Computed values

reaction AlH2(acac)* → AlH(acac)* + H* on Ir(111), acac: acetylacetonate by non-spin-polarized r2SCAN+rVV10//rev-vdW-DF2 (remark: the same calculation in rev-vdW-DF2 missed its lab check; these minima needn't be the lowest) => forward Eb with the local minimum just ahead of the TS on the path as initial state 0.100 eV, reverse Ea from the product-side minimum next to the TS -0.001 eV
reaction Mo(N(CH3)2)* → Mo(CH3NCH2)* + H* on hexagonal MoSi2(10-11) by non-spin-polarized r2SCAN+rVV10//rev-vdW-DF2 in VASP (remark: the same calculation in rev-vdW-DF2 missed its lab check; these minima needn't be the lowest) => forward Eb with the local minimum just ahead of the TS on the path as initial state 0.596 eV, reverse Ea from the product-side minimum next to the TS 0.253 eV
reaction NH3* + Cl* → NH2* + HCl* on γ-TiAl(110) by non-spin-polarized r2SCAN+rVV10//rev-vdW-DF2 (remark: the same calculation in rev-vdW-DF2 missed its lab check; these minima needn't be the lowest) => forward Eb with the local minimum just ahead of the TS on the path as initial state 1.808 eV, reverse Ea from the product-side minimum next to the TS 0.602 eV
reaction ring-C6* → chain-C6* on Al3Ti(110), chain-C6: a chain of bare carbon atoms, ring-C6: a ring of bare carbon atoms by non-spin-polarized r2SCAN+rVV10//rev-vdW-DF2 (remark: the same calculation in rev-vdW-DF2 missed its lab check; these minima needn't be the lowest) => forward Eb with the local minimum just ahead of the TS on the path as initial state 0.802 eV, reverse Ea from the product-side minimum next to the TS 0.227 eV
reaction SiH* → H* + Si* on ZrSi2(021) by non-spin-polarized r2SCAN+rVV10//rev-vdW-DF2 (remark: the same calculation in rev-vdW-DF2 missed its lab check; these minima needn't be the lowest) => forward Eb with the local minimum just ahead of the TS on the path as initial state 0.296 eV, reverse Ea from the product-side minimum next to the TS 0.202 eV
the reaction HCHO* → CH2* + O* on Mo(111) by non-spin-polarized r2SCAN+rVV10//rev-vdW-DF2 in VASP (remark: the same calculation in rev-vdW-DF2 missed its lab check; these minima needn't be the lowest) => forward Eb with the local minimum just ahead of the TS on the path as initial state 0.669 eV, reverse Ea from the product-side minimum next to the TS 0.954 eV
the reaction SiF4* → SiF3* + F* on CsCl-type RuSi(110) by non-spin-polarized r2SCAN+rVV10//rev-vdW-DF2 in VASP (remark: the same calculation in rev-vdW-DF2 missed its lab check; these minima needn't be the lowest) => forward Eb with the local minimum just ahead of the TS on the path as initial state 0.036 eV, reverse Ea from the product-side minimum next to the TS 0.168 eV
elementary step Al(CH3)2ClF* → Al(CH3)ClF* + CH3* on the (100) surface of RuAl by non-spin-polarized r2SCAN+rVV10//rev-vdW-DF2 in VASP (remark: the same calculation in rev-vdW-DF2 missed its lab check; these minima needn't be the lowest) => forward Eb with the local minimum just ahead of the TS on the path as initial state 0.621 eV, reverse Ea from the product-side minimum next to the TS 0.602 eV